First-principles data

a free-standing (101) film of 5 cation layers cut from tetragonal (P42/nmc) ZrO2, indexed on a 3.6 × 3.6 × 5.2 Å cell, with 4 × (O replaced by 2 F) on each face per 45 Å² cell | LDA on r2SCAN+rVV10 geometries (remark: not checked against measurements; it may have no barrier to the lower form; only metastable) | γ_surf (mean of both faces, relative to the crystal and free HF and H2O at 0 K) -0.93 J m⁻² | energy with respect to the bulk monoclinic (P21/c) phase and isolated HF and H2O molecules at 0 K -208.6 meV per cation | reaction energy ΔEr of the pristine film with HF, releasing H2O, per O replaced by 2 F (negative if favourable) -1.659 eV | magnitude of the vacuum-level step across the film 0.00 eV